DFT results

PET-MAD-S 1.6 (machine-learned potential) predicts that monoclinic InAlBP3 [Cm, monoclinic] (remark: without LO-TO splitting) has a highest phonon wavenumber at q = 0 (without LO–TO splitting) of 664 cm-1. HISS+SOC predicts that monoclinic MgBi2O6 [C2/m, monoclinic] (remark: without LO-TO splitting) has a highest phonon wavenumber at q = 0 (without LO–TO splitting) of 749 cm-1.